First-principles data

the (221)[1-10] symmetric tilt grain boundary in β-Sn was studied in r2SCAN (remark: r2SCAN puts another bulk phase lower; the boundary is a wide layer), where its shortest Sn-Sn distance equals 2.91 Å. the dissociation of adsorbed CH$_2$NH$_2$ into adsorbed CH$_2$NH and H on the N/Ti-terminated TiN(100) surface was studied in optB88-vdW//rev-vdW-DF2 (remark: not checked against measurements), where its reaction energy (each species adsorbed separately) equals 0.69 eV.